First-principles data

CrMnInC (space group P-3m1) by r2SCAN → Cr 3d partial density of states at the Fermi level per eV per Cr atom 0.21, Mn 3d partial density of states at the Fermi level per eV per Mn atom 0.71, In 5s partial density of states at the Fermi level per eV per In atom 0.021, In 5p partial density of states at the Fermi level per eV per In atom 0.14, C 2p partial density of states at the Fermi level per eV per C atom 0.040
Ba2AgAuAs2 (space group P-6m2) by r2SCAN+rVV10 → average volume per atom 27.1 Å^3/atom